DFT results

With ωB97X-D3(BJ), we obtain for the gas-phase protolysis Rh(C2H4)2(acac) + HCOOH → Rh(C2H4)2(HCOO) + Hacac (Hacac: acetylacetone (enol), acac: acetylacetonate) a Rh-O distance (new bond in the first product) of 2.14 Å, a Rh-O Mayer bond order (new bond in the first product) of 0.79, a Hirshfeld charge on the Rh in the first product of 0.39 e, a H-O distance (new bond in the second product) of 1.01 Å and a H-O Mayer bond order (new bond in the second product) of 0.86.
Calculations on the transition state of the gas-phase protolysis Rh(acac)(cod) + HCOOH → Rh(HCOO)(cod) + Hacac (singlet path; Hacac: acetylacetone (enol), acac: acetylacetonate, cod: 1,5-cyclooctadiene) with ωB97X-D3(BJ) yield a Rh-O distance (breaking bond) of 2.10 Å, a Rh-O Mayer bond order (breaking bond) of 0.32, a H-O distance (breaking bond) of 1.20 Å, a H-O Mayer bond order (breaking bond) of 0.54, a Rh-O distance (forming bond) of 2.11 Å and a Rh-O Mayer bond order (forming bond) of 0.32.
With ωB97X-D3(BJ), we obtain for gaseous Rh(hfac)(C2H4)2⁻ (doublet, anion of: bis(ethylene)(hexafluoroacetylacetonato)rhodium) a Rh-O distance (center to ligand) of 2.029 Å, a Rh-C distance (center to ligand) of 2.096 Å, a C2H4-Rh-C2H4 angle of 97 degrees, a smallest C2H4-Rh-O angle of 85 degrees, a largest C2H4-Rh-O angle of 178 degrees and a O-Rh-O angle of 93 degrees.
With ωB97X-D3(BJ), we obtain for the product complex of the gas-phase protolysis Rh(acac)3 + HI → Rh(acac)2I + Hacac (singlet; Hacac: acetylacetone (enol), acac: acetylacetonate) a Rh-O distance (bond that the reaction breaks) of 2.06 Å, a Rh-O Mayer bond order (bond that the reaction breaks) of 0.29, a H-I distance (bond that the reaction breaks) of 4.20 Å, a H-I Mayer bond order (bond that the reaction breaks) of 0.00, a Rh-I distance (bond that the reaction forms) of 2.60 Å and a Rh-I Mayer bond order (bond that the reaction forms) of 0.98.